Computed values

[HISS] oxygen vacancy with an added hydrogen atom near the interface of amorphous Al2O3 deposited on monolayer WSe2, 1.7 Å deep in a-Al2O3, measured from interface 1 (remark: one site in one model; shallow levels aren't counted): stable charge across the gap of monolayer WSe2 = 1 e
[transition-state theory on HSE06-D3(BJ)//r2SCAN+rVV10 with a CCSD(T) cluster correction] β-Si3N4(0001) bearing 6.0 NH2 groups and 6.0 NH groups per nm², reaction N-SiH(NMe2)2* + NH2 → N-SiH(NH2)(NMe2)* + NMe2 (ligand's substitution by a radical; following N-H* + SiH(NMe2)3 → N-SiH(NMe2)2* + HNMe2; the grafted Si is bonded to one NH of the surface), A = 1.50 nm² per surface cell (remark: not checked against measurements; a barrierless path may exist): log10 of the rate of crossing the barrier in s⁻¹ (from the gas at 1 Torr, per free site, 100 °C) = -1.9, log10 of the rate of crossing the barrier in s⁻¹ (from the gas at 1 Torr, per free site, 200 °C) = -1.1, log10 of the rate of crossing the barrier in s⁻¹ (from the gas at 1 Torr, per free site, 300 °C) = -0.5, log10 of the rate of crossing the barrier in s⁻¹ (from the gas at 1 Torr, per free site, 400 °C) = -0.1
[HSE] As replacing Ga near the interface between an Al2O3 overlayer and cation-terminated In0.5Ga0.5As(001), d = 0.6 Å from interface 1 on the In0.5Ga0.5As side, upper In0.5Ga0.5As (001) face with cation termination contacting Al2O3, 2×As + 2×O coordination (remark: one site in one model): net spin moment (charge state +2) = 0.00 μB, length of the As atom's shortest bond, to O (charge state +2) = 1.705 Å, intrinsic atomic orbital (IAO) charge of the As atom (charge state +2) = 1.19 e
[r2SCAN+rVV10] bare Pt(111), surface Pt atom (bonded to 9 Pt, and to I of the adsorbate; level with the adsorbate-free surface's top heavy atom; one of 6 alike) beside reacted SiH2I2 (split into SiH (on Pt), H (on Pt) and 2 × I (on Pt)), coverage 0.94 per nm² (remark: other products may be lower): shortest bond length Pt-Pt = 2.68 Å, longest bond length Pt-Pt = 2.93 Å, bond length Pt-I (to the adsorbate) = 2.70 Å
[PBEsol on r2SCAN+rVV10 geometries] unsupported (0001) film of hexagonal (P-3m1) La2O3, 6 cation layers thick, indexed on a 3.9 × 3.9 × 6.1 Å cell, 2×2 supercell, clean, 1 Lu substituting for La per 53 Å² cell in the outermost cation layer (remark: the same calculation in r2SCAN+rVV10 missed its lab check): segregation energy from the film's middle (negative if favorable) = 0.382 eV per Lu
[PBEsol on HSE06 geometries] beta-Ga2O3, substitutional technetium on the gallium site, charge +2, spin 1, on the Ga site with 6 O at a mean 2.00 Å, about C1 symmetry: net spin on all the Ga atoms = 0.08 electrons, net spin on all the O atoms = 0.47 electrons, net spin on all the Tc atoms = 1.45 electrons
[r²SCAN] nickel silicide Ni2Si in Pnma, orthorhombic, zinc at the nickel position (Zn_Ni), most stable of the symmetry-inequivalent sites: Bader charge of Zn = 0.36 e, magnetic moment of Zn = 0 μB, relaxation volume = 4.0 Å³, shortest Zn-Ni distance = 2.45 Å, shortest Zn-Si distance = 2.48 Å
[r2SCAN on r2SCAN+rVV10 geometries] bare m-HfO2(-111) surface, C atom (bonded to H and 3 F) of intact adsorbed CHF3, coverage 0.76 × 10¹⁴ cm⁻² (remark: less sure, as electrons probably drifted into a level that the hole pulls down): Bader charge of C (with the core hole, counting its charge) = 0.85 e, adsorbate's gain of Bader electrons with the core hole (which overstates the charge transfer) = 0.16